First-principles data

r2SCAN+U gives Li4MgCo3O8 in C2/m a formation energy of -1.84 eV/atom.

r2SCAN meta-GGA predicts that Rh9Ir2Pd in P4/mmm has a formation energy of 0.01 eV/atom.

r2SCAN meta-GGA predicts that monoclinic Li5SnAs3 in No. 15 has a formation energy of -0.64 eV/atom.

r2SCAN meta-GGA predicts that hexagonal Lu5Sn3O in No. 193 has a formation energy of -1.30 eV/atom.

r2SCAN meta-GGA predicts that orthorhombic HfNbB3 in No. 63 has a formation energy of -0.97 eV/atom.

r2SCAN+U gives trigonal LiMnPuO6 in No. 163 a formation energy of -2.05 eV/atom.

r2SCAN+rVV10 gives orthorhombic RbNdHgTe3 in No. 63 a formation energy of -1.18 eV/atom.

r2SCAN+U predicts that orthorhombic Li2MnGeO4 in No. 31 has a formation energy of -2.18 eV/atom.

r2SCAN meta-GGA gives ScRuSi in P-62m a formation energy of -0.97 eV/atom.

r2SCAN meta-GGA gives monoclinic MoMnP in No. 11 a formation energy of -0.49 eV/atom.

r2SCAN meta-GGA predicts that orthorhombic YScNi2 in No. 38 has a formation energy of -0.38 eV/atom.

r2SCAN meta-GGA predicts that tetragonal Ta5Mo4Cr in No. 123 has a formation energy of -0.13 eV/atom.

r2SCAN meta-GGA predicts that tetragonal SrMg2Pt2 in No. 139 has a formation energy of -0.85 eV/atom.

r2SCAN+rVV10 predicts that trigonal La3SeS2 in No. 164 has a formation energy of -2.40 eV/atom.

r2SCAN meta-GGA gives cubic Sc4Pd7Ge6 in No. 229 a formation energy of -0.81 eV/atom.

r2SCAN meta-GGA gives monoclinic CaMoB3 in No. 11 a formation energy of -0.44 eV/atom.

r2SCAN meta-GGA predicts that tetragonal BaMgGa3 in No. 119 has a formation energy of -0.45 eV/atom.

r2SCAN meta-GGA gives rhombohedral Na4PaU3N8 in No. 166 a formation energy of -1.31 eV/atom.

r2SCAN+U predicts that tetragonal Cs3WF8 in No. 121 has a formation energy of -3.00 eV/atom.

r2SCAN+rVV10 gives monoclinic BaYAlSe4 in No. 11 a formation energy of -1.86 eV/atom.

r2SCAN meta-GGA gives tetragonal CaZrAs in No. 139 a formation energy of -1.02 eV/atom.

r2SCAN meta-GGA predicts that cubic Zr2Co21B6 in No. 225 has a formation energy of -0.20 eV/atom.

r2SCAN meta-GGA predicts that tetragonal PdAgZn14 in No. 123 has a formation energy of -0.07 eV/atom.

r2SCAN+rVV10 predicts that monoclinic UPu2Cl8 in No. 12 has a formation energy of -2.40 eV/atom.